ordered Mg0.4Zn0.6S0.8Se0.2 (space group R3m, No. 160), (0001) in-plane biaxial strain of +4.5% by PET-MAD-S 1.6 (machine-learned potential) -> cell volume per atom 23 Å³ per atom
ordered Ga0.5Al0.5P (space group R3m, No. 160), [1-100] axis strained uniaxially by -3% by GFN1-xTB (tight binding) -> cell volume per atom 22 Å³ per atom
ordered Mg0.5Zn0.5O (space group Cm, No. 8) by MACE-MPA-0 (machine-learned potential) -> cell volume per atom 12 Å³ per atom
Mn2FePtCu4 (space group Pmm2) by PBEsol -> cell volume per atom 12 Å³ per atom